Computed values

Compound  Space group  Case  Functional  Remark  Result
Pd2PtCu2  Pm  -  HSE06  -  computed band gap 0.0 eV
CsGdMnSe3  Cmcm  I replacing Se (next to 2 Mn), 1/18 substitution  PBEsol+DMFT  not the ground state  largest lasting moment of a d shell in the paramagnet 4.684 μB; largest instantaneous moment of a d shell 4.720 μB
W2Se3Te  P-6m2  neutral antisite Te on the Se sublattice (site 1 of 3), calculated in a cell of 36 atoms  vdW-DF2  -  computed widest gap near the Fermi level 0.468 eV; computed gap between filled and empty levels 0.468 eV
ScCoCuSn  F-43m  -  PBEsol+DMFT  -  largest lasting moment of a d shell in the paramagnet 0.461 μB; largest instantaneous moment of a d shell 1.424 μB
CaAlAsO  P63mc  -  HLE16  -  mean electron mass 0.38 electron masses
Cr4Ni  Fmmm  -  MEAM (force field)  -  volume 12 Å³ per atom
MnGe2  I4/mcm  (1 0 0) slab, film 11.7 angstroms in thickness  r2SCAN  -  surface energy 1.3 J/m²
TaMo3C2N2  P-6m2  (11-20) slab, film 7.2 angstroms in thickness  HSE06  -  work function 4.0 eV
Co2B  I4/mcm  Be substituting for Co, 1 in 16  r2SCAN  -  substitution energy -0.1 eV
Ca4AlSn3  I4/mcm  (101) surface, 8.0 Å film  PBEsol  -  density of states within about 0.2 eV of the Fermi level 0.554 states/eV per atom
Zr5TiC6  C2/m  -  r2SCAN  -  density of states within about 0.4 eV of the Fermi level 0.139 states/eV per atom
Ti4CoPt3Si4  Pm  Ag replacing Pt (site 2 of 3), 1/6 substitution  LDA  -  density of states within about 0.4 eV of the Fermi level 0.567 states/eV per atom
SrLaAg2Ge2  P-3m1  neutral C at an interstitial site, calculated in a cell of 24 atoms  HSE06  -  density of states within about 0.4 eV of the Fermi level 0.348 states/eV per atom
TiWPt2Al4  Pmm2  Pb substituting for Al (site 2 of 4), 1 in 16  PBEsol  -  substitution energy 2.5 eV
PdCu5  Cmmm  (1 0 0) slab, film 7.3 angstroms in thickness  r²SCAN+SOC  doubtful: it includes the strain energy of another functional's geometry  surface energy 1.7 J/m²
Mg3Pd3Ga2  Cmcm  (001) surface, 6.5 Å film  HSE06  -  computed band gap 0.0 eV
NiAg3Cu2Al8  Pm  -  HSE06  -  computed band gap 0.0 eV
FeBi2O6  P42/mnm  Ti replacing Bi, 1/8 substitution  GAM  doubtful: it includes the strain energy of another functional's geometry  substitution energy -4.4 eV
CdZn2Se3  P21/m  2D sheet, 2 ML  LDA  -  ionization potential 6.1 eV
Fe2GeSi  P4/mmm  -  PBEsol  doubtful: the average over energy may be far from the value at the Fermi level itself, and can even change the other way  density of states within about 0.4 eV of the Fermi level 0.516 states/eV per atom
Ta2NbSiC4  P3m1  (11-20) slab, film 8.2 angstroms in thickness  PBEsol  -  surface energy 2.1 J/m²
NbSi2C3  Cm  -  HSE06  -  density of states within about 0.4 eV of the Fermi level 0.291 states/eV per atom
Ni5Cu3In4  P3m1  Sn replacing In (next to 3 Cu, 3 In and 8 Ni), 1/12 substitution  r²SCAN+SOC  -  density of states within about 0.4 eV of the Fermi level 0.536 states/eV per atom
YLu2Sc3Pd6  Immm  -  optPBE-vdW  -  volume 20 Å³ per atom
NbW2Mo2S10  -  neutral S vacancy defect (next to 2 Mo and 1 Nb) in a sheet, calculated in a cell of 30 atoms  PBEsol  -  computed widest gap near the Fermi level 0.709 eV; computed gap between filled and empty levels 0.000 eV
Au5Ni4  I4/mmm  -  PBEsol  -  density 15.95 g/cm³; mean distance to the nearest neighbour 2.614 Å; lattice constant a 8.443 Å; lattice constant c 3.563 Å; mean distance from Ni to its 12 nearest neighbours 2.702 Å
BaSrPd2Zn2  P-3m1  -  r2SCAN  -  lattice constant a 4.431 Å; lattice constant c 8.926 Å
anti-ThCr2Si2-type La2BiO2  -  Ta replacing Bi, 1/5 substitution  r2SCAN  -  density of states within about 0.4 eV of the Fermi level 0.344 states/eV per atom
Hf2TiPd4As4  P1  neutral antisite Hf on the As sublattice (next to 2 Hf, 4 Pd and 2 Ti), calculated in a cell of 33 atoms  HSE06  -  computed gap between filled and empty levels 0.000 eV
Hf6In5Sb  Cmmm  (010) surface, 6.6 Å film  r2SCAN  -  mean distance to the nearest neighbour 3.056 Å; distance between the film's outermost nuclei 5.197 Å; shortest distance between two atoms 3.003 Å
Fe6Co5Pt  P-3m1  Al replacing Fe (next to 8 Co and 6 Fe), 1/18 substitution  PBEsol  -  density of states within about 0.4 eV of the Fermi level 0.931 states/eV per atom; spin polarisation near the Fermi level -65.36 %; net spin moment of the cell 73.65 μB; largest spin moment on one atom 2.787 μB
ScZr2P  Cmcm  Se substituting for P, 1 in 6  r2SCAN  -  substitution energy 0.3 eV